Computed values

BaYF5 (space group #15) by r²SCAN + spin-orbit coupling -> spin-splitting energy ΔE (VB) 0.00 meV, valence-band linear Rashba/Dresselhaus spin-splitting coefficient 0.00 eV Å, CB spin splitting 0.00 meV, spin-splitting parameter α of the conduction band 0.00 eV Å
ZnAl2TeSe3 (space group #1) by r²SCAN + spin-orbit coupling -> spin-splitting energy ΔE (VB) 0.00 meV, valence-band linear Rashba/Dresselhaus spin-splitting coefficient 0.07 eV Å, CB spin splitting 0.00 meV, spin-splitting parameter α of the conduction band 0.09 eV Å
Pb3PoO4Br2 (space group #38) by r²SCAN + spin-orbit coupling -> spin-splitting energy ΔE (VB) 2 meV, CB spin splitting 57 meV, spin-splitting parameter α of the conduction band 0.83 eV Å
TlScP2S6 (space group #43) by r²SCAN + spin-orbit coupling -> spin-splitting energy ΔE (VB) 10 meV, CB spin splitting 5 meV
CsRbAu2Se2 (space group Amm2) by r²SCAN + spin-orbit coupling -> spin-splitting energy ΔE (VB) 0.00 meV, CB spin splitting 17 meV
RhI2Cl (space group #12) by r²SCAN + spin-orbit coupling -> spin-splitting energy ΔE (VB) 0.00 meV, valence-band linear Rashba/Dresselhaus spin-splitting coefficient 0.00 eV Å, CB spin splitting 0.00 meV, spin-splitting parameter α of the conduction band 0.00 eV Å
RbLaSiTe4 (space group #11) by r²SCAN + spin-orbit coupling -> spin-splitting energy ΔE (VB) 0.00 meV, valence-band linear Rashba/Dresselhaus spin-splitting coefficient 0.00 eV Å, CB spin splitting 0.00 meV, spin-splitting parameter α of the conduction band 0.00 eV Å
HfZrS6 (space group #6) by r²SCAN + spin-orbit coupling -> spin-splitting energy ΔE (VB) 6 meV, CB spin splitting 0.00 meV
SrPbZn2O2S2 (space group P3m1) by r²SCAN + spin-orbit coupling -> spin-splitting energy ΔE (VB) 11 meV, CB spin splitting 7 meV, spin-splitting parameter α of the conduction band 0.28 eV Å
LiBa2NpO6 (space group #12) by r²SCAN + spin-orbit coupling -> spin-splitting energy ΔE (VB) 0.00 meV, valence-band linear Rashba/Dresselhaus spin-splitting coefficient 0.00 eV Å, CB spin splitting 0.00 meV, spin-splitting parameter α of the conduction band 0.00 eV Å
CaAl2O4 (space group P63) by r²SCAN + spin-orbit coupling -> spin-splitting energy ΔE (VB) 0.00 meV, CB spin splitting 0.00 meV
Sr3LaNb3O12 (space group #146) by r²SCAN + spin-orbit coupling -> spin-splitting energy ΔE (VB) 0.00 meV, CB spin splitting 0.00 meV, spin-splitting parameter α of the conduction band 0.10 eV Å
CuScZrS4 (space group #74) by r²SCAN + spin-orbit coupling -> spin-splitting energy ΔE (VB) 0.00 meV, valence-band linear Rashba/Dresselhaus spin-splitting coefficient 0.00 eV Å, CB spin splitting 0.00 meV, spin-splitting parameter α of the conduction band 0.00 eV Å
SnSe2 (space group #72) by r²SCAN + spin-orbit coupling -> spin-splitting energy ΔE (VB) 0.00 meV, valence-band linear Rashba/Dresselhaus spin-splitting coefficient 0.00 eV Å, CB spin splitting 0.00 meV, spin-splitting parameter α of the conduction band 0.00 eV Å
Ca3CrN4 (space group #31) by r²SCAN + spin-orbit coupling -> spin-splitting energy ΔE (VB) 4 meV, CB spin splitting 0.00 meV
Li2AgNbS4 (space group #31) by r²SCAN + spin-orbit coupling -> spin-splitting energy ΔE (VB) 17 meV, valence-band linear Rashba/Dresselhaus spin-splitting coefficient 0.13 eV Å, CB spin splitting 0.00 meV
LaYCo2O6 (space group Pmc21) by r²SCAN + spin-orbit coupling -> spin-splitting energy ΔE (VB) 0.00 meV, CB spin splitting 2 meV
CsLuP2S6 (space group #2) by r²SCAN + spin-orbit coupling -> spin-splitting energy ΔE (VB) 0.00 meV, valence-band linear Rashba/Dresselhaus spin-splitting coefficient 0.00 eV Å, CB spin splitting 0.00 meV, spin-splitting parameter α of the conduction band 0.00 eV Å
Sr4BiAsO (space group I4mm) by r²SCAN + spin-orbit coupling -> spin-splitting energy ΔE (VB) 0.00 meV, CB spin splitting 0.00 meV
La3SbO7 (space group #2) by r²SCAN + spin-orbit coupling -> spin-splitting energy ΔE (VB) 0.00 meV, valence-band linear Rashba/Dresselhaus spin-splitting coefficient 0.00 eV Å, CB spin splitting 0.00 meV, spin-splitting parameter α of the conduction band 0.00 eV Å
Zr3TiO8 (space group I-42m) by r²SCAN + spin-orbit coupling -> spin-splitting energy ΔE (VB) 0.00 meV, CB spin splitting 0.00 meV
RbGaH2 (space group #62) by r²SCAN + spin-orbit coupling -> spin-splitting energy ΔE (VB) 0.00 meV, valence-band linear Rashba/Dresselhaus spin-splitting coefficient 0.00 eV Å, CB spin splitting 0.00 meV, spin-splitting parameter α of the conduction band 0.00 eV Å
(NF4)(BF4) (space group #57) by r²SCAN + spin-orbit coupling -> spin-splitting energy ΔE (VB) 0.00 meV, valence-band linear Rashba/Dresselhaus spin-splitting coefficient 0.00 eV Å, CB spin splitting 0.00 meV, spin-splitting parameter α of the conduction band 0.00 eV Å
KLi4AlO4 (space group #14) by r²SCAN + spin-orbit coupling -> spin-splitting energy ΔE (VB) 0.00 meV, valence-band linear Rashba/Dresselhaus spin-splitting coefficient 0.00 eV Å, CB spin splitting 0.00 meV, spin-splitting parameter α of the conduction band 0.00 eV Å